Calculated properties

Within LAK on r2SCAN geometries, an O atom (bonded to 1 In, 1 Ga and 1 Zn; 2.74 Å from the defect) at interstitial H (charge +1; as a hydroxyl; nearest metals In at 2.6 Å, Zn at 2.6 Å, In at 2.6 Å, Ga at 2.7 Å and Zn at 2.9 Å) in amorphous InGaZnO4 (cooled at 3 K/ps) (remark: such values missed their lab check; a learned potential made the glass; includes a lasting rearrangement of the glass) is found to have a quadrupole coupling C_Q of ¹⁷O of 4.67 MHz.

CH3C(CH3)N* → CH3C(CH2)N* + H* on Ni(111) was studied in rev-vdW-DF2 (remark: not checked against measurements), where its reaction energy (each species adsorbed separately) equals 0.12 eV.